Calculated properties

DD-RSH-CAM run on stetindite (CeSiO4), Al incorporated on the Si sublattice finished: E(1+/0) - E_VBM = 0.76 eV, E_CBM - E(1+/0) = 4.68 eV, E(0/1−) - E_VBM = 1.43 eV, E_CBM - E(0/1−) = 4.00 eV
r2SCAN with HSE06 band edges run on Y2BaO4 [Pnma, #62], Y vacancy, growth environment most conducive to this defect, lattice site 4c (0.07, 0.25, 0.39) (remark: further charges may be stable) finished: formation energy (E_F = E_g/2) = 1.46 eV
r2SCAN with HSE06 band edges run on TeO3 [R-3c], Sb on Te's site, in equilibrium with the phases into which the crystal would decompose (remark: further charges may be stable) finished: energy of formation for net charge +1 with the electron chemical potential at the VBM = 2.07 eV, energy of formation for net charge 0 with the electron chemical potential at the VBM = 1.90 eV, energy of formation for net charge -1 with the electron chemical potential at the VBM = 2.93 eV
HSE06 run on ordered Mg0.75Cd0.25O(110) slab [Pmn21, #31], outermost layer CdO, subsurface MgO, from the bulk band edges finished: ionization potential (IP) = 6.64 eV